{"compound": "amorphous Si54Al33Ca13 oxide", "method": "r2SCAN with HSE06's shift", "remark": "a learned potential made the glass", "calculated Tauc optical gap [eV]": 6.59, "refractive index n at λ = 633 nm": 1.537}
{"compound": "a-(Al2O3)0.481(PbO)0.37(SiO2)0.148", "method": "r²SCAN", "remark": "a learned potential made the glass", "static k value": 10.1}
{"compound": "amorphous Si88Al12 oxide", "method": "r2SCAN+rVV10", "remark": "a learned potential made the glass", "density (d) [g cm⁻³]": 2.305, "Young's modulus [GPa]": 73.0, "cation coordination number (mean)": 4.00, "avg. bond length [Å]": 1.634, "formation energy relative to the pure elements [eV atom⁻¹]": -2.98}
{"compound": "a-(In2O3)0.333(ZnO)0.667", "method": "r2SCAN+rVV10", "remark": "a learned potential made the glass", "density (d) [g cm⁻³]": 6.392, "Young's modulus [GPa]": 102, "cation coordination number (mean)": 4.83, "avg. bond length [Å]": 2.084, "formation energy relative to the pure elements [eV atom⁻¹]": -1.68}
{"compound": "a-(In2O3)0.63(Al2O3)0.37", "method": "r²SCAN", "remark": "a learned potential made the glass", "static k value": 14.0}
{"compound": "a-(SiO2)0.706(Al2O3)0.141(TiO2)0.118(La2O3)0.035", "method": "r²SCAN", "remark": "a learned potential made the glass", "energy of formation (E_form) [eV atom⁻¹]": -3.025}
{"compound": "a-(BaO)0.441(GeO2)0.429(La2O3)0.13", "method": "r²SCAN", "remark": "a learned potential made the glass", "static k value": 14.7}
{"compound": "a-(In2O3)0.449(ZnO)0.362(SiO2)0.188", "method": "r2SCAN+rVV10", "remark": "a learned potential made the glass", "density (d) [g cm⁻³]": 5.977, "Young's modulus [GPa]": 101, "cation coordination number (mean)": 5.06, "avg. bond length [Å]": 2.067, "formation energy relative to the pure elements [eV atom⁻¹]": -1.91}
{"compound": "a-(SnO2)0.574(SiO2)0.205(MgO)0.195(Ga2O3)0.026", "method": "r²SCAN", "remark": "a learned potential made the glass", "static k value": 12.3}
{"compound": "a-(TiO2)0.67(SiO2)0.21(HfO2)0.12", "method": "r2SCAN with HSE06's shift", "remark": "a learned potential made the glass", "calculated Tauc optical gap [eV]": 4.23, "refractive index n at λ = 633 nm": 2.142}
{"compound": "amorphous Ta63Ti31Al6 oxide", "method": "r2SCAN+rVV10", "remark": "a learned potential made the glass", "density (d) [g cm⁻³]": 6.439, "Young's modulus [GPa]": 99.2, "cation coordination number (mean)": 5.51, "avg. bond length [Å]": 1.937, "formation energy relative to the pure elements [eV atom⁻¹]": -3.10}
{"compound": "a-Ge27As22Se27S24", "method": "r2SCAN+rVV10", "remark": "a learned potential made the glass", "density (d) [g cm⁻³]": 3.938, "Young's modulus [GPa]": 22.2, "average CN": 2.74, "avg. bond length [Å]": 2.366, "formation energy relative to the pure elements [eV atom⁻¹]": -0.141}
{"compound": "a-Sb36Se50S14", "method": "r2SCAN+rVV10", "remark": "a learned potential made the glass", "density (d) [g cm⁻³]": 4.959, "Young's modulus [GPa]": 21.4, "avg. bond length [Å]": 2.603, "formation energy relative to the pure elements [eV atom⁻¹]": -0.158}
{"compound": "a-Al0.54Si0.28B0.18O1.213N0.285", "method": "r²SCAN", "remark": "a learned potential made the glass", "static k value": 6.73}
{"compound": "a-(Ga2O3)0.281(SnO2)0.356(ZnO)0.274(Al2O3)0.089", "method": "r2SCAN with HSE06's shift", "remark": "a learned potential made the glass", "refractive index n at λ = 633 nm": 1.948}
{"compound": "a-Hf0.42Si0.3Al0.28O1.495N0.243", "method": "r2SCAN with HSE06's shift", "remark": "a learned potential made the glass", "calculated Tauc optical gap [eV]": 4.63, "refractive index n at λ = 633 nm": 1.883}
{"compound": "a-(ZnO)0.889(Ga2O3)0.111", "method": "r2SCAN+rVV10", "remark": "a learned potential made the glass", "density (d) [g cm⁻³]": 5.373, "Young's modulus [GPa]": 88.3, "cation coordination number (mean)": 4.10, "avg. bond length [Å]": 1.953, "formation energy relative to the pure elements [eV atom⁻¹]": -1.64}
{"compound": "a-(Al2O3)0.481(TiO2)0.281(SrO)0.237", "method": "r2SCAN with HSE06's shift", "remark": "a learned potential made the glass", "calculated Tauc optical gap [eV]": 4.71, "refractive index n at λ = 633 nm": 1.795}
{"compound": "a-(ZnO)0.619(Ga2O3)0.19(SnO2)0.19", "method": "r2SCAN+rVV10", "remark": "a learned potential made the glass", "density (d) [g cm⁻³]": 5.730, "Young's modulus [GPa]": 102, "cation coordination number (mean)": 4.63, "avg. bond length [Å]": 1.976, "formation energy relative to the pure elements [eV atom⁻¹]": -1.76}
{"compound": "a-Ge35As16Te49", "method": "r²SCAN", "remark": "a learned potential made the glass", "static k value": 25.4}
{"compound": "a-Si54C5N41 (at.%, 2.751 g/cc)", "method": "r2SCAN+rVV10", "remark": "a learned potential made the glass", "Young's modulus [GPa]": 207, "avg. bond length [Å]": 1.898, "formation energy relative to the pure elements [eV atom⁻¹]": -0.635, "pressure [GPa]": -4.3}
{"compound": "amorphous Y92Si8 oxynitride with 12% N", "method": "r2SCAN+rVV10", "remark": "a learned potential made the glass", "density (d) [g cm⁻³]": 4.953, "Young's modulus [GPa]": 106, "cation coordination number (mean)": 5.81, "avg. bond length [Å]": 2.259, "formation energy relative to the pure elements [eV atom⁻¹]": -3.47}
{"compound": "a-Si0.78Al0.22O1.351N0.359", "method": "r²SCAN", "remark": "a learned potential made the glass", "static k value": 5.56}
{"compound": "a-(Ta2O5)0.491(Nb2O5)0.327(SiO2)0.182", "method": "r2SCAN+rVV10", "remark": "a learned potential made the glass", "density (d) [g cm⁻³]": 5.766, "Young's modulus [GPa]": 81.6, "cation coordination number (mean)": 5.39, "avg. bond length [Å]": 1.925, "formation energy relative to the pure elements [eV atom⁻¹]": -2.95}
{"compound": "a-(ZrO2)0.532(HfO2)0.404(La2O3)0.064", "method": "r2SCAN+rVV10", "remark": "a learned potential made the glass", "density (d) [g cm⁻³]": 6.988, "Young's modulus [GPa]": 131, "cation coordination number (mean)": 6.48, "avg. bond length [Å]": 2.168, "formation energy relative to the pure elements [eV atom⁻¹]": -3.71}
{"compound": "a-Si0.79B0.21O1.426N0.313", "method": "r²SCAN", "remark": "a learned potential made the glass", "static k value": 4.26}
{"compound": "a-(HfO2)0.742(MgO)0.134(SiO2)0.093(Al2O3)0.031", "method": "r2SCAN+rVV10", "remark": "a learned potential made the glass", "density (d) [g cm⁻³]": 8.016, "Young's modulus [GPa]": 144, "cation coordination number (mean)": 5.88, "avg. bond length [Å]": 2.056, "formation energy relative to the pure elements [eV atom⁻¹]": -3.55}
{"compound": "a-Ge43Si19Te38", "method": "r2SCAN with HSE06's shift", "remark": "a learned potential made the glass; this method failed a lab check: Tauc gap, between like materials", "calculated Tauc optical gap [eV]": 0.639}
{"compound": "a-Ge40Si17Se38.3S4.7", "method": "r2SCAN+D3", "remark": "a learned potential made the glass", "energy of formation (E_form) [eV atom⁻¹]": -0.117}
{"compound": "amorphous Y61Zr33Ta6 oxide", "method": "r2SCAN with HSE06's shift", "remark": "a learned potential made the glass", "calculated Tauc optical gap [eV]": 5.26, "refractive index n at λ = 633 nm": 2.051}
{"compound": "amorphous Ni62Si19B19 alloy", "method": "r²SCAN", "remark": "a learned potential made the glass", "density (d) [g cm⁻³]": 7.289, "average CN": 11.4, "avg. bond length [Å]": 2.383, "formation energy relative to the pure elements [eV atom⁻¹]": -0.287}
{"compound": "a-Ge16Si7As9Se68", "method": "r2SCAN+rVV10", "remark": "a learned potential made the glass", "density (d) [g cm⁻³]": 3.979, "Young's modulus [GPa]": 13.6, "average CN": 2.56, "avg. bond length [Å]": 2.368, "formation energy relative to the pure elements [eV atom⁻¹]": -0.197}